We ran r2SCAN on BiLi$_{2}$RbCl$_{6}$ (space group R$\bar{3}$) and found that its harmonic average of the effective mass of holes over crystal directions is 3.622 m0.

We ran PBEsol on intermetallic WFe$_6$Ir (space group P4/mmm, No. 123) and found that its computed energy band gap is 0.00 eV.

When CBrN (space group I4mm) (at 4 GPa) is calculated with HSE06+D3, the computed energy band gap is 5.37 eV.

We ran r2SCAN on KTlI$_2$ (potassium thallium iodide) (space group R$\bar{3}$m, No. 166) and found that its elastic constant C$_{33}$ is 18.87 GPa, its elastic constant C$_{44}$ is 11.50 GPa, its VRH Poisson's ratio is 0.304, its longitudinal sound speed in the polycrystalline material is 2.209 km/s, its polycrystalline transverse sound velocity is 1.171 km/s and its Debye characteristic temperature from elastic data is 110.0 K.

When intermetallic AuAg (space group P4/nmm, No. 129) is calculated with PET-MAD-S 1.6 (machine-learned potential), the total-energy difference E − E_P21/m is 39.33 meV per atom.

When CsBrF6 (space group R-3m) is calculated with PBEsol, the formation energy from the elements is -1.63 eV per atom.

When Pb4SSe2Te (space group Imma) (Imma order with 62% unlike pairs) is calculated with r2SCAN, the electron effective mass is 0.17 m0.

When Sn$_3$SeTe$_2$ (space group Pmmn, No. 59) is calculated with PBEsol, the V/N is 29.5 A^3/atom.